{"compound": "indium arsenide", "system": "Al at the In position, neutral charge state, defect density 1×10²⁰ cm⁻³", "method": "r2SCAN + T-matrix and Boltzmann transport", "remark": "this method missed its lab check; the host's gap nearly or wholly closes in this functional", "mean phonon-defect scattering rate τ⁻¹ at 0.5 THz from the mass perturbation V_M alone [ns⁻¹]": 0.035, "mean phonon-defect scattering rate τ⁻¹ at 1 THz from the mass perturbation V_M alone [ns⁻¹]": 0.74, "mean phonon-defect scattering rate τ⁻¹ at 1.5 THz from the mass perturbation V_M alone [ns⁻¹]": 7.6, "mean phonon-defect scattering rate τ⁻¹ at 2 THz from the mass perturbation V_M alone [ns⁻¹]": 38}